{"compound": "Al0.75Sc0.25N:Zn,Hf (4.17 and 4.17 cat%, respectively), layered hexagonal structure with the layers fixed flat", "system": "stress-free, one quasi-random Al32Sc12Hf2Zn2N48 cell", "method": "PBEsol", "remark": "not checked against measurements", "energy relative to the wurtzite phase [meV per formula unit]": 59.8}
{"compound": "rock salt GaN with Li on 12.5% of the cation sites and Ti on 25% of the cation sites", "system": "stress-free, one quasi-random Ga30Ti12Li6N48 cell", "method": "HSE06 on r2SCAN+rVV10 geometries", "remark": "the same calculation in r2SCAN+rVV10 missed its lab check", "energy relative to the wurtzite phase [meV per formula unit]": 415.2}